| Crystal | Symmetry | System | Functional | Result | measured |
|---|---|---|---|---|---|
| Ta2CuAl5 intermetallic | P4/mmm | neutral Cu on the Ta site (Cu_Ta) (next to 8 Al and 4 Cu), 32-atom cell | MS1 | N(E) within ~0.4 eV of EF 0.397 states/eV per atom | - |
| rubidium iron selenide RbFeSe2 | C2/c | - | DFT-PBEsol | maximum local spin moment 2.743 Bohr magnetons | ordered moment = 2.66 μB (for Fe, moment perpendicular to chain) |